Computed values

[DFT-r2SCAN] In2P2S2Te5Se [P1]: lowest optical phonon at the zone centre (negative if imaginary) = 29.67 cm⁻¹
[DFT-r2SCAN] Cr3Si-type Ta3Pt: lowest optical phonon at the zone centre (negative if imaginary) = 63.41 cm⁻¹